| Formula | Case | Theory | Remark | net GPC (Rh, 100 °C) [atoms/nm²] | net GPC (Rh, 200 °C) [atoms/nm²] | net GPC (Rh, 300 °C) [atoms/nm²] |
|---|---|---|---|---|---|---|
| ABC-type thermal ALD of Rh on Rh(111) (A = [RhCl(CO)2]2, B = O3, C = H2) | doses: 10 Pa for 2 s then 100 Pa for 10 s then 100 Pa for 10 s, with 5 s purges | a mean-field microkinetic model on r²SCAN+rVV10//rev-vdW-DF2 (worse than guessing on published processes) | this model missed its lab check; the model has no sink for the precursor's carbon, so any that stays limits growth; the slab's lower magnetic state isn't used; self-limited growth | 2.9 | 3.8 | 5.0 |